Relaxed structures from a DFT study of interstitial As at the 90° Shockley partial in Si (Fd-3m)

They can include metastable forms and reference structures, such as a clean host or a free molecule. Learned potentials proposed many of the starting structures, and made any amorphous part.

The defect in the dipole's cell (AsSi576, charge +1), relaxed in r2SCAN:
577
Lattice="18.8602 -18.9094 0.0129 21.0645 18.9094 -0.0214 0 0 15.3992" pbc="T T T"
Si 19.649 -16.151 0.022
Si 21.835 -15.35 0.023
Si 15.073 -13.007 0.019
Si 21.741 -12.994 0.018
Si 17.295 -12.209 0.021
Si 23.923 -12.167 0.017
Si 10.55 -9.88 0.019
Si 17.263 -9.844 0.017
Si 23.892 -9.828 0.015
Si 19.489 -9.059 0.017
Si 19.516 -6.7 0.019
Si 26.097 -6.723 0.011
Si 28.296 -5.971 0.029
Si 8.265 -5.888 0.013
Si 15.072 -5.903 0.011
Si 21.742 -5.91 0.018
Si 21.841 -3.556 0.021
Si 8.191 -3.514 0.002
Si 15.169 -3.536 0.011
Si 3.691 -2.758 0.022
Si 17.443 -2.762 0.013
Si 24.073 -2.773 0.028
Si 17.733 -0.412 0.021
Si 24.255 -0.427 0.024
Si 36.688 -0.401 -0.006
Si 34.45 0.338 0.022
Si 1.101 0.398 0.03
Si 19.969 0.396 0.01
Si 20.255 2.745 0.017
Si 26.984 2.717 0.017
Si 34.012 2.688 0.024
Si 7.344 2.791 0.006
Si 13.744 2.891 0.023
Si 29.329 3.387 0.032
Si 22.503 3.543 0.02
Si 36.223 3.537 0.008
Si 15.953 3.599 0.014
Si 29.359 5.799 0.014
Si 16.019 5.934 0.013
Si 22.619 5.901 0.012
Si 31.609 6.623 0.003
Si 18.227 6.708 0.009
Si 24.864 6.673 0.016
Si 24.898 9.041 0.007
Si 11.645 9.066 -0.009
Si 18.254 9.054 0.007
Si 13.855 9.814 0.023
Si 20.462 9.847 0.002
Si 27.134 9.82 0.014
Si 13.832 12.145 0.042
Si 20.433 12.202 -0.003
Si 27.11 12.198 0.002
Si 16.019 12.941 0.005
Si 22.64 12.994 -0.003
Si 22.548 15.352 -0.006
Si 18.127 16.152 0.004
Si 28.376 -3.632 0.088
Si 30.59 -2.968 0.086
Si 3.364 -0.398 0.082
Si 7.635 0.427 0.076
Si 30.337 -0.672 0.217
Si 26.424 0.431 0.26
Si 13.345 0.61 0.27
Si 11.134 0.615 1.262
Si 11.722 -3.43 1.811
Si 33.155 -0.434 1.839
Si 10.578 2.867 1.765
Si 16.337 -16.146 1.944
Si 18.536 -15.344 1.947
Si 18.43 -12.989 1.943
Si 25.029 -12.957 1.928
Si 13.903 -12.262 1.943
Si 20.637 -12.199 1.942
Si 13.896 -9.87 1.934
Si 20.6 -9.843 1.94
Si 27.192 -9.815 1.912
Si 16.136 -9.068 1.944
Si 29.412 -9.09 1.929
Si 9.435 -9.049 1.945
Si 22.807 -9.043 1.942
Si 29.403 -6.765 1.936
Si 16.167 -6.692 1.948
Si 22.83 -6.692 1.945
Si 9.439 -6.643 1.933
Si 18.413 -5.913 1.946
Si 25.045 -5.912 1.94
Si 11.69 -5.83 1.873
Si 20.762 -2.756 1.949
As 33.764 -2.794 1.946
Si 14.058 -2.707 1.915
Si 37.745 0.406 1.914
Si 16.965 2.748 1.943
Si 23.599 2.747 1.945
Si 4.083 2.761 1.938
Si 32.745 3.374 1.94
Si 19.188 3.544 1.943
Si 6.233 3.609 1.91
Si 12.712 3.728 1.927
Si 32.727 5.789 1.928
Si 19.298 5.899 1.935
Si 25.981 5.885 1.947
Si 12.736 6.035 1.933
Si 14.953 6.73 1.937
Si 21.521 6.696 1.935
Si 8.348 6.771 1.867
Si 28.273 9.019 1.936
Si 14.961 9.056 1.942
Si 21.561 9.056 1.93
Si 17.159 9.84 1.931
Si 23.785 9.846 1.928
Si 17.135 12.183 1.927
Si 23.764 12.21 1.924
Si 19.325 12.984 1.924
Si 25.987 13.005 1.927
Si 19.235 15.333 1.917
Si 21.417 16.145 1.918
Si 21.108 18.504 1.923
Si 31.608 -6.007 1.998
Si 18.514 -3.551 1.952
Si 25.141 -3.559 1.954
Si 4.844 -3.537 1.95
Si 7.066 -2.708 1.96
Si 27.343 -2.743 2
Si 14.524 -0.378 2.015
Si 20.979 -0.4 1.964
Si 4.49 0.414 2.005
Si 16.74 0.395 1.969
Si 23.219 0.404 1.95
Si 30.401 2.627 2.015
Si 25.891 3.516 1.962
Si 28.253 6.616 1.955
Si 31.576 -3.676 2.058
Si 27.483 -0.358 2.137
Si 6.801 -0.341 2.111
Si 29.778 0.333 2.266
Si 11.233 -0.345 3.468
Si 34.413 0.343 3.69
Si 9.47 3.682 3.701
Si 26.092 -9.073 3.845
Si 12.794 -6.638 3.829
Si 10.663 -2.653 3.759
Si 36.673 -0.399 3.821
Si 34.021 2.694 3.833
Si 13.683 2.779 3.833
Si 36.232 3.536 3.84
Si 9.453 6.006 3.769
Si 20.427 12.189 3.849
Si 27.153 12.249 3.847
Si 22.631 12.984 3.848
Si 22.535 15.34 3.842
Si 18.144 16.156 3.836
Si 19.657 -16.147 3.873
Si 21.841 -15.343 3.875
Si 15.078 -13.01 3.862
Si 21.74 -12.993 3.867
Si 17.299 -12.213 3.866
Si 23.931 -12.195 3.863
Si 10.551 -9.877 3.866
Si 23.893 -9.853 3.862
Si 17.268 -9.85 3.864
Si 19.491 -9.063 3.865
Si 12.779 -9.038 3.85
Si 19.519 -6.704 3.866
Si 26.094 -6.747 3.859
Si 28.308 -6.043 3.859
Si 15.054 -5.876 3.87
Si 21.742 -5.908 3.869
Si 8.328 -5.808 3.866
Si 28.336 -3.738 3.868
Si 21.841 -3.554 3.87
Si 34.862 -3.626 3.913
Si 15.125 -3.499 3.878
Si 8.316 -3.392 3.858
Si 3.669 -2.767 3.866
Si 24.066 -2.762 3.872
Si 17.416 -2.749 3.879
Si 3.348 -0.407 3.874
Si 17.688 -0.397 3.944
Si 24.244 -0.407 3.885
Si 1.119 0.405 3.852
Si 13.428 0.422 3.908
Si 19.942 0.401 3.912
Si 20.256 2.75 3.872
Si 26.973 2.71 3.917
Si 7.298 2.891 3.862
Si 15.901 3.544 3.862
Si 22.506 3.549 3.867
Si 29.36 5.809 3.907
Si 15.997 5.894 3.859
Si 22.623 5.911 3.86
Si 31.612 6.627 3.856
Si 18.209 6.684 3.858
Si 24.866 6.701 3.86
Si 11.645 6.769 3.855
Si 18.245 9.034 3.852
Si 11.642 9.089 3.86
Si 24.91 9.071 3.853
Si 13.862 9.807 3.868
Si 20.452 9.834 3.855
Si 27.154 9.857 3.852
Si 13.847 12.13 3.89
Si 16.028 12.942 3.852
Si 30.477 -2.874 3.997
Si 26.44 0.398 3.994
Si 29.325 3.405 3.963
Si 7.708 0.601 4.128
Si 29.932 -0.625 4.467
Si 9.91 0.605 5.131
Si 27.744 -0.622 5.578
Si 10.446 2.849 5.634
Si 11.711 -3.439 5.745
Si 33.502 -0.406 5.682
Si 37.765 0.405 5.742
Si 8.36 6.746 5.719
Si 16.322 -16.152 5.793
Si 18.526 -15.354 5.799
Si 18.424 -12.996 5.795
Si 25.027 -12.946 5.802
Si 13.951 -12.208 5.785
Si 20.632 -12.207 5.794
Si 20.593 -9.852 5.792
Si 13.92 -9.833 5.774
Si 27.199 -9.831 5.765
Si 16.155 -9.051 5.787
Si 22.801 -9.06 5.787
Si 29.405 -9.07 5.795
Si 9.434 -9.05 5.79
Si 16.181 -6.684 5.785
Si 22.821 -6.714 5.791
Si 29.406 -6.749 5.8
Si 9.437 -6.649 5.789
Si 31.615 -6.017 5.823
Si 18.425 -5.909 5.79
Si 25.033 -5.943 5.784
Si 11.684 -5.836 5.768
Si 4.828 -3.554 5.784
Si 18.528 -3.552 5.792
Si 25.101 -3.608 5.79
Si 27.315 -2.898 5.779
Si 20.775 -2.753 5.797
Si 33.72 -2.777 5.779
Si 7.035 -2.711 5.775
Si 14.017 -2.7 5.827
Si 21.024 -0.401 5.819
Si 4.326 0.406 5.829
Si 23.249 0.41 5.812
Si 16.947 2.744 5.795
Si 4.085 2.771 5.788
Si 23.588 2.758 5.796
Si 19.179 3.541 5.792
Si 32.88 3.505 5.78
Si 6.24 3.629 5.806
Si 12.658 3.581 5.76
Si 25.858 3.558 5.8
Si 12.704 5.927 5.766
Si 19.292 5.899 5.787
Si 25.966 5.916 5.792
Si 32.796 5.878 5.774
Si 14.92 6.681 5.78
Si 21.519 6.691 5.785
Si 28.229 6.667 5.798
Si 14.948 9.017 5.784
Si 21.558 9.05 5.78
Si 28.262 9.05 5.783
Si 17.15 9.813 5.775
Si 23.781 9.84 5.78
Si 17.136 12.156 5.771
Si 23.756 12.202 5.773
Si 19.322 12.982 5.771
Si 25.979 12.991 5.772
Si 19.239 15.337 5.765
Si 21.425 16.146 5.769
Si 21.15 18.512 5.766
Si 31.606 -3.696 5.852
Si 6.533 -0.377 5.888
Si 16.567 0.404 5.866
Si 30.654 2.678 5.859
Si 14.251 -0.337 5.959
Si 31.305 0.374 6.048
Si 9.815 -0.376 7.316
Si 26.762 0.35 7.498
Si 10.412 -2.684 7.603
Si 24.442 -0.405 7.646
Si 34.543 0.369 7.616
Si 9.466 3.674 7.593
Si 9.443 5.996 7.647
Si 19.653 -16.149 7.726
Si 21.839 -15.347 7.726
Si 15.082 -12.996 7.717
Si 21.745 -12.991 7.72
Si 17.303 -12.202 7.721
Si 23.929 -12.162 7.718
Si 10.555 -9.865 7.717
Si 17.268 -9.838 7.718
Si 23.903 -9.82 7.714
Si 12.791 -9.054 7.701
Si 19.494 -9.053 7.717
Si 26.111 -9.041 7.69
Si 12.817 -6.67 7.68
Si 19.523 -6.693 7.719
Si 26.134 -6.703 7.705
Si 8.264 -5.887 7.713
Si 15.073 -5.899 7.712
Si 21.751 -5.901 7.716
Si 28.348 -5.943 7.722
Si 28.405 -3.603 7.726
Si 34.846 -3.638 7.665
Si 8.19 -3.513 7.704
Si 15.168 -3.534 7.713
Si 21.859 -3.543 7.72
Si 3.691 -2.76 7.725
Si 17.441 -2.759 7.718
Si 24.095 -2.749 7.709
Si 17.723 -0.409 7.731
Si 36.753 -0.41 7.673
Si 19.956 0.401 7.723
Si 20.251 2.75 7.72
Si 27.027 2.708 7.662
Si 34.035 2.705 7.71
Si 7.342 2.788 7.707
Si 13.74 2.892 7.724
Si 29.34 3.448 7.706
Si 22.501 3.547 7.72
Si 36.243 3.549 7.706
Si 15.949 3.601 7.715
Si 29.368 5.84 7.703
Si 16.016 5.935 7.712
Si 22.615 5.906 7.715
Si 31.619 6.644 7.695
Si 11.647 6.737 7.688
Si 18.224 6.711 7.71
Si 24.856 6.692 7.717
Si 11.647 9.06 7.693
Si 18.252 9.058 7.708
Si 24.893 9.055 7.711
Si 13.863 9.791 7.708
Si 20.46 9.848 7.705
Si 27.132 9.827 7.713
Si 13.854 12.114 7.718
Si 20.431 12.202 7.701
Si 27.108 12.202 7.703
Si 16.035 12.935 7.684
Si 22.639 12.994 7.701
Si 22.547 15.351 7.699
Si 18.135 16.135 7.683
Si 30.622 -2.877 7.801
Si 3.371 -0.4 7.795
Si 1.114 0.399 7.751
Si 7.632 0.425 7.778
Si 13.339 0.61 7.973
Si 31.198 -0.624 8.193
Si 11.13 0.615 8.964
Si 33.343 -0.612 9.356
Si 11.721 -3.428 9.512
Si 27.621 -0.392 9.483
Si 10.577 2.867 9.467
Si 16.334 -16.147 9.647
Si 18.431 -12.988 9.644
Si 25.028 -12.959 9.629
Si 13.908 -12.253 9.64
Si 20.638 -12.197 9.642
Si 13.9 -9.862 9.633
Si 20.605 -9.84 9.639
Si 27.189 -9.82 9.613
Si 16.14 -9.063 9.644
Si 29.405 -9.098 9.632
Si 9.437 -9.045 9.644
Si 22.813 -9.038 9.64
Si 29.406 -6.777 9.634
Si 16.171 -6.688 9.647
Si 22.843 -6.687 9.638
Si 9.44 -6.641 9.633
Si 18.419 -5.909 9.645
Si 25.06 -5.902 9.628
Si 11.691 -5.827 9.574
Si 25.165 -3.549 9.629
Si 33.789 -2.898 9.604
Si 20.778 -2.751 9.642
Si 27.382 -2.758 9.637
Si 14.057 -2.705 9.617
Si 21.043 -0.399 9.63
Si 23.319 0.393 9.581
Si 37.725 0.402 9.628
Si 23.62 2.743 9.629
Si 4.083 2.759 9.642
Si 16.962 2.753 9.645
Si 32.758 3.395 9.621
Si 19.186 3.55 9.645
Si 25.912 3.505 9.611
Si 6.232 3.608 9.612
Si 12.71 3.728 9.629
Si 32.733 5.807 9.618
Si 19.295 5.906 9.639
Si 25.989 5.879 9.622
Si 12.736 6.036 9.636
Si 28.254 6.631 9.647
Si 14.953 6.729 9.638
Si 21.519 6.699 9.638
Si 8.345 6.767 9.568
Si 28.272 9.029 9.635
Si 14.962 9.053 9.64
Si 21.558 9.058 9.634
Si 17.157 9.845 9.632
Si 23.783 9.847 9.635
Si 17.127 12.188 9.627
Si 23.761 12.211 9.631
Si 19.318 12.987 9.625
Si 25.985 13.004 9.63
Si 19.225 15.336 9.616
Si 21.409 16.143 9.621
Si 21.095 18.501 9.636
Si 18.535 -15.345 9.65
Si 31.622 -6.084 9.671
Si 31.657 -3.783 9.672
Si 4.84 -3.539 9.655
Si 18.524 -3.545 9.651
Si 7.063 -2.709 9.663
Si 14.52 -0.376 9.718
Si 4.492 0.413 9.714
Si 16.734 0.4 9.674
Si 29.85 0.378 9.749
Si 30.41 2.681 9.675
Si 6.802 -0.342 9.817
Si 11.232 -0.345 11.17
Si 26.48 0.438 11.322
Si 34.256 0.328 11.397
Si 9.47 3.684 11.402
Si 26.096 -9.06 11.545
Si 12.796 -6.636 11.529
Si 28.401 -3.689 11.536
Si 10.662 -2.652 11.46
Si 24.298 -0.416 11.542
Si 36.572 -0.417 11.493
Si 33.99 2.696 11.529
Si 13.683 2.781 11.535
Si 36.216 3.527 11.54
Si 9.452 6.008 11.469
Si 27.153 12.246 11.55
Si 22.524 15.341 11.548
Si 18.122 16.147 11.538
Si 19.654 -16.147 11.576
Si 21.84 -15.341 11.576
Si 15.069 -13.016 11.562
Si 21.741 -12.99 11.568
Si 17.293 -12.217 11.566
Si 23.932 -12.189 11.563
Si 10.553 -9.876 11.565
Si 17.267 -9.852 11.564
Si 23.897 -9.844 11.562
Si 19.493 -9.062 11.564
Si 12.781 -9.036 11.55
Si 19.526 -6.702 11.563
Si 26.1 -6.728 11.555
Si 28.31 -6.012 11.554
Si 15.057 -5.874 11.57
Si 21.751 -5.904 11.562
Si 8.328 -5.809 11.568
Si 21.859 -3.55 11.564
Si 34.834 -3.614 11.576
Si 15.129 -3.497 11.576
Si 8.316 -3.394 11.559
Si 30.598 -2.981 11.583
Si 3.661 -2.768 11.57
Si 24.093 -2.763 11.551
Si 17.422 -2.747 11.575
Si 3.339 -0.408 11.58
Si 17.713 -0.397 11.63
Si 1.105 0.403 11.561
Si 13.426 0.423 11.61
Si 19.98 0.397 11.581
Si 20.267 2.748 11.564
Si 26.997 2.732 11.571
Si 7.299 2.892 11.563
Si 29.335 3.425 11.636
Si 22.518 3.541 11.553
Si 15.9 3.55 11.566
Si 29.362 5.823 11.598
Si 15.995 5.901 11.564
Si 22.629 5.904 11.555
Si 31.616 6.629 11.554
Si 18.207 6.691 11.563
Si 24.878 6.679 11.553
Si 11.644 6.772 11.557
Si 18.239 9.043 11.558
Si 11.641 9.091 11.562
Si 24.915 9.056 11.552
Si 13.865 9.797 11.572
Si 20.448 9.838 11.558
Si 27.156 9.853 11.556
Si 13.856 12.114 11.588
Si 20.419 12.194 11.552
Si 16.026 12.954 11.56
Si 22.626 12.985 11.553
Si 30.242 -0.694 11.783
Si 7.712 0.603 11.83
Si 28.051 -0.698 12.511
Si 9.912 0.608 12.833
Si 10.448 2.852 13.334
Si 11.713 -3.44 13.444
Si 37.679 0.391 13.429
Si 8.36 6.75 13.418
Si 16.303 -16.157 13.492
Si 18.513 -15.358 13.497
Si 18.419 -12.998 13.494
Si 25.027 -12.943 13.501
Si 13.94 -12.219 13.487
Si 20.629 -12.205 13.493
Si 13.916 -9.841 13.474
Si 20.596 -9.847 13.491
Si 27.196 -9.827 13.464
Si 9.434 -9.057 13.492
Si 16.152 -9.055 13.486
Si 29.399 -9.058 13.494
Si 22.806 -9.047 13.486
Si 9.438 -6.654 13.489
Si 16.182 -6.687 13.483
Si 22.83 -6.694 13.489
Si 29.391 -6.732 13.502
Si 31.612 -6.034 13.518
Si 18.427 -5.911 13.487
Si 25.046 -5.911 13.483
Si 11.685 -5.838 13.468
Si 31.617 -3.721 13.533
Si 4.827 -3.555 13.483
Si 18.533 -3.552 13.487
Si 25.127 -3.559 13.491
Si 27.364 -2.852 13.485
Si 20.784 -2.754 13.488
Si 33.717 -2.781 13.481
Si 7.035 -2.712 13.475
Si 14.019 -2.7 13.525
Si 21.048 -0.402 13.495
Si 33.436 -0.42 13.462
Si 4.33 0.408 13.525
Si 23.282 0.411 13.477
Si 16.953 2.744 13.491
Si 30.616 2.657 13.537
Si 4.086 2.772 13.487
Si 23.592 2.756 13.49
Si 19.186 3.537 13.486
Si 25.869 3.511 13.492
Si 32.853 3.485 13.488
Si 6.241 3.631 13.505
Si 12.659 3.584 13.461
Si 12.705 5.929 13.467
Si 19.297 5.896 13.483
Si 25.975 5.883 13.488
Si 32.782 5.863 13.477
Si 28.233 6.649 13.503
Si 14.919 6.689 13.489
Si 21.525 6.686 13.481
Si 14.944 9.027 13.498
Si 21.56 9.047 13.478
Si 28.264 9.038 13.486
Si 17.146 9.823 13.484
Si 23.786 9.831 13.477
Si 17.125 12.169 13.477
Si 23.758 12.196 13.471
Si 19.312 12.989 13.476
Si 25.979 12.989 13.472
Si 19.22 15.345 13.469
Si 21.409 16.149 13.474
Si 21.095 18.51 13.457
Si 6.536 -0.377 13.587
Si 16.583 0.403 13.555
Si 14.261 -0.338 13.654
Si 31.21 0.338 13.655
Si 28.152 -0.666 14.688
Si 9.818 -0.376 15.015
Si 10.413 -2.685 15.301
Si 9.467 3.677 15.292
Si 9.444 6 15.345
Si 12.786 -9.063 15.401
Si 26.096 -9.056 15.39
Si 12.816 -6.676 15.379
Si 34.84 -3.628 15.366
Si 11.647 6.743 15.385
